- clean InN(10-10), reaction In(CH3)3(g) → In(CH3)2* + CH3* (dissociative adsorption; In(CH3)2 goes to the N atom and CH3 to the In atom) at two bonded surface atoms (bare In and bare N), 1.61 nm² cell: RPBE//r²SCAN+rVV10 (remark: not checked against measurements) precursor-state adsorption energy before reaction (negative = bound) -0.45 eV, E_rxn (product vs. separated reactants) -1.27 eV
- adsorbate-free Ti(0001), etch step CF4(g) → CF3 (on 3 Ti) + F (on 3 Ti) (CF4 breaking its C-F bond), 1.19 nm² cell: r²SCAN+rVV10 (remark: not checked against measurements; r2SCAN+rVV10's magnetism here may be an artefact) adsorption energy of the unreacted molecule (negative = exothermic) -0.16 eV, product energy with respect to the separated reactants -3.53 eV
- bare AlN(10-10), etch step *NH + HF(g) → F (on 1 Al) + *NH-H (HF splitting its H-F bond; once the site has reacted with 1 HF), 0.93 nm² cell: ωB97M-V//r²SCAN+rVV10 (remark: not checked against measurements) adsorption energy of the unreacted molecule (negative = exothermic) -1.40 eV, product energy with respect to the separated reactants -2.55 eV
- bare (0001) face of low quartz (SiO2) terminated by siloxane groups, reaction H2S → SH* + H* (dissociative adsorption), 1.44 nm² cell: r²SCAN+rVV10 (remark: not checked against measurements) energy of adsorption of the unreacted species (exothermic taken as negative) -0.18 eV
- OH-functionalized Si(100)-(2×1) with one OH/H pair on each dimer, identically oriented throughout the row, reaction O-H* + SiH3(NiPr2) → O-SiH3* + HNiPr2 (first ligand exchange), 1.18 nm² cell: rev-vdW-DF2//r²SCAN+rVV10 (remark: not checked against measurements) energy of adsorption of the unreacted species (exothermic taken as negative) -0.72 eV, E(separated products) − E(separated reactants) -0.71 eV, reaction energy from isolated reactants to adsorbed products (before desorption) -1.07 eV, volatile by-product desorption energy 0.36 eV
- Cl/Ge(111) at a coverage of one Cl on every top-layer Ge atom, etch step (*Ge)3GeCl + HF(g) → (*Ge)2GeClF + *GeH (HF breaking the Ge-Ge back bond), 1.25 nm² cell: rev-vdW-DF2//r²SCAN+rVV10 (remark: not checked against measurements) adsorption energy of the pre-reaction complex (negative if exothermic) -0.13 eV, energy of reaction (infinitely separated reactants to product) 0.94 eV
- clean (010)-oriented α-MoO3 slab, ligand transfer O* + Hacnac → O-H* + acnac* (acnac = 4-iminopent-2-en-2-olate), which hands acnac to a top Mo atom (originally bonded to 6 O), 1.29 nm² cell: RPBE//r²SCAN+rVV10 (remark: not checked against measurements; its electronic state is in doubt; the slab may be too thin) adsorption energy of the unreacted molecule (negative = exothermic) -0.03 eV
- 4H-polytype SiC, (000-1) surface with bilayer steps, remaining dangling bonds terminated by H, reaction SiCl3CH3(g) → SiCl2CH3* + Cl* (dissociative adsorption) at two neighbouring atoms of a step's edge (bare Si and bare Si), 2.62 nm² cell: RPBE//r²SCAN+rVV10 (remark: not checked against measurements; a structure isn't fully relaxed; its electronic state is in doubt) precursor-state adsorption energy before reaction (negative = bound) 0.15 eV, E_rxn (product vs. separated reactants) -1.54 eV
- amorphous Si3N4 with 4.3 NH2 and 4.3 NH per nm², etch step (*N)2SiF2 + HF(g) → (*N)SiF3 + *NH (HF breaking the Si-N back bond; once the site has reacted with 1 HF), at the Si that starts bonded to F at 1.59, F at 1.61, N at 1.73 and N at 1.75 Å, whose 1.73 Å bond breaks, 1.16 nm² cell: HSE06-D3(BJ)//r²SCAN+rVV10 with a ωB97M-V cluster correction (remark: not checked against measurements; one patch of a glass that a learned potential made; one site of one small amorphous model; the surface is metastable, as it has a lower form) adsorption energy of the pre-reaction complex (negative if exothermic) -0.38 eV
- Si0.5Ge0.5(100)-(2×1), with one Cl on each dimer atom, etch step (*Ge)2GeCl2 + HCl(g) → (*Ge)GeCl3 + *GeH (HCl breaking the Ge-Ge back bond; once the site has reacted with 1 Cl2), at a site where one Ge atom starts bonded to Cl at 2.14, Cl at 2.25, Ge at 2.43, Ge at 2.53 Å, 1.22 nm² cell: HSE06-D3(BJ)//r²SCAN+rVV10 (remark: not checked against measurements; includes the strain of a crowded layer; one random arrangement of the alloy) adsorption energy of the unreacted molecule (negative = exothermic) -0.29 eV, product energy with respect to the separated reactants -0.66 eV
- bare amorphous HfO2, ligand transfer O* + COF2 → O-COF* + F*, which hands F to a top Hf atom (originally bonded to 5 O), 1.19 nm² cell: RPBE//r²SCAN+rVV10 (remark: not checked against measurements; one patch of a glass that a learned potential made) adsorption energy of the unreacted molecule (negative = exothermic) -0.95 eV, product energy with respect to the separated reactants -2.00 eV, reaction energy from the separated reactants to the product, at the best site found -2.31 eV
- H-terminated Ge(001)-(2×1), reaction SiCl2(g) + H* → SiHCl2* (insertion in a surface bond) at a surface Sn atom next to Ge, 2.56 nm² cell: r²SCAN+rVV10 (remark: not checked against measurements) precursor-state adsorption energy before reaction (negative = bound) -0.83 eV, E_rxn (product vs. separated reactants) -2.22 eV
- bare Si(001)-2×1 surface with one Sb atom occupying the closest equivalent top-layer position that has no bond to the site, reaction BH3(g) → BH2* + H* (dissociative adsorption) at the two atoms of one dimer (bare Si and bare Si), 2.36 nm² cell: rev-vdW-DF2//r²SCAN+rVV10 (remark: not checked against measurements) precursor-state adsorption energy before reaction (negative = bound) -1.99 eV, E_rxn (product vs. separated reactants) -1.97 eV
- fluorinated α-Al2O3(0001), with 15.3 F per nm², ligand transfer F* + SiCl4 → Cl* + SiFCl3, which hands Cl to a top Al atom (originally bonded to 3 O and 3 F; already with 1 Cl in place of as many F), 1.37 nm² cell: RPBE//r²SCAN+rVV10 (remark: not checked against measurements) adsorption energy of the unreacted molecule (negative = exothermic) 0.19 eV, ΔE (separated reactants → separated products, most stable surface structure found) 1.03 eV
- Pt(111), with a quarter layer of O in fcc hollows (2×2), reaction Ru(dmbd)(CO)3 → Ru(dmbd)(CO)2* + CO* (dissociative adsorption; dmbd = 2,3-dimethylbutadiene), 1.07 nm² cell: r²SCAN+rVV10 (remark: not checked against measurements) precursor-state adsorption energy before reaction (negative = bound) -1.73 eV, E_rxn (product vs. separated reactants) -2.41 eV
- amorphous Si2N2O with surface concentrations [NH2] = 1.7 nm⁻², [OH] = 3.4 nm⁻² and [NH] = 3.4 nm⁻², etch step (*N)(*O)2SiF + HF(g) → (*O)2SiF2 + *NH (HF breaking the Si-N back bond, with a neighbouring group of the surface as the proton's relay), at the Si that starts bonded to F at 1.59, O at 1.62, O at 1.62 and N at 1.70 Å, whose 1.70 Å bond breaks, 1.18 nm² cell: RPBE//r²SCAN+rVV10 (remark: not checked against measurements; one patch of a glass that a learned potential made; one site of one small amorphous model; the surface is metastable, as it has a lower form) adsorption energy of the pre-reaction complex (negative if exothermic) -0.18 eV